| Compound | Method | Remark | Energy of formation from CH4(g) and H2(g) [eV] |
|---|---|---|---|
| ring adsorbate cyclo[CCH2CHCHCHCH2CH2CH] on θ-CuAl2(101) (Al/Cu-terminated) | RPBE//rev-vdW-DF2 | the same calculation in rev-vdW-DF2 missed its lab check | 10.42 |